Compound  Symmetry  Functional  Volume per atom [Å3/atom]
SrNi2In2  C2/m  r2SCAN  21.4